* KLaSn$_{2}$O$_{6}$ (space group P4/mmm): HSE06@PBE calculated energy gap 3.18 eV
* PdAuSn$_{8}$ (space group C222): PBEsol distance from Sn to its farthest first-shell neighbor 3.033 Å
* cubic Laves phase LaAl$_{2}$ (space group Fd$\bar{3}$m): WC density of states N(E) averaged over approximately E$_{F}$ ± 0.2 eV 0.652 states/eV per atom
* SnSiO$_{4}$ (space group Pmmm), at 20 GPa: PBE calculated min. direct gap 2.373 eV